- BaTl2Cr2O8 (space group R-3m), neutral O interstitial, 26-atom cell: LDA+U net spin moment of the cell 2 μB, largest spin moment on one atom 1.370 μB